Computed values

When the (10-14) surface of Na2ICl (space group R-3m) is calculated with r2SCAN+rVV10, the surface energy is 0.20 J/m2.
We ran r2SCAN on TlAg7Cr8Zr8S32 (space group Fmm2) and found that its density is 4.44 g/cm³, its energy above competing phases is 32 meV/atom and its cohesive energy is 4.57 eV/atom.